anorpiment (As2S3) was studied in r2SCAN+rVV10, where its mass per unit volume equals 3.31 g cm⁻³, its E_compound − E_competing phases equals 6 meV per atom and its atomisation energy per atom equals 3.24 eV atom⁻¹. Measurements on As2S3 (phase not stated) find a density of 3.43 g/cm³ (300 K) and a cohesive energy of 3.32 eV per atom (heats of formation).